Computed values

[hybrid DFT (HSE06)] Na2Zn2Si2O7 in Ama2: computed energy gap = 5.31 eV
[DFT (r2SCAN)] NaRhF6 in C2/m: computed energy gap = 0.23 eV